Simulation summary

AM05 gives SnSi5 in P3m1 (-1.2% biaxial strain parallel to (0001)) a theoretical band gap of 0.00 eV.
GW (G0W0 from PBE) predicts that AlBN2 in Pmc21 has a theoretical band gap of 5.49 eV.
PBE gives Mo3RuPt2Si3 in P3m1 (in the unit cell of Mo3RuNi2Si3) a theoretical band gap of 0.00 eV.
HSE06@PBE predicts that GaAl2PAs2 in P3m1 has a theoretical band gap of 1.97 eV.